Computed values

When AcCmO3 (P3m1, No. 156) is calculated with r2SCAN, the formation energy per atom is -3.53 eV/atom.

When AsF5 (Pmmn, No. 59) is calculated with r2SCAN+D4, the formation energy per atom is -2.23 eV/atom.

We ran HSEsol on CsAgBrCl2 (I4/mmm, No. 139) and found that its formation energy per atom is -1.11 eV/atom.

We ran r2SCAN+rVV10 on TlMnCl3 (Pnma) and found that its formation energy per atom is -1.52 eV/atom.

We ran r2SCAN on MoGaGe (Fdd2, No. 43) and found that its formation energy per atom is -0.13 eV/atom.

We ran r2SCAN on KCa2CuO2Cl3 (P4/nmm) and found that its formation energy per atom is -2.27 eV/atom.

We ran PBE on Li2PdPb (F-43m) and found that its formation energy per atom is -0.43 eV/atom.

We ran PBE on CaSc2O4 (Fd-3m) and found that its formation energy per atom is -3.38 eV/atom.

We ran rev-vdW-DF2 on Cs2AgSr2I5 (P4/mmm, No. 123) and found that its formation energy per atom is -1.31 eV/atom.

When La2Fe2Co12Zn3 (Cm) is calculated with r2SCAN, the formation energy per atom is -0.04 eV/atom.

We ran r2SCAN on CaGe2 (I4_1/amd, No. 141) and found that its formation energy per atom is -0.43 eV/atom.

Experimentally, V2O3 (R-3c) has a formation enthalpy of -1219.4 kJ/mol (298 K). When V2O3 (Cmc21) is calculated with r2SCAN+U, the formation energy per atom is -2.25 eV/atom.

We ran r2SCAN on EuHfO3 (Imma, No. 74) and found that its formation energy per atom is -3.61 eV/atom.

When Ta4Co3 (P6/mmm, No. 191) is calculated with r2SCAN, the formation energy per atom is -0.10 eV/atom.

When pyrite-type SiP2 (Pa-3) is calculated with r2SCAN, the formation energy per atom is -0.14 eV/atom.

When CH3PCl3 (P1, No. 1) is calculated with r2SCAN+D4, the formation energy per atom is -0.54 eV/atom.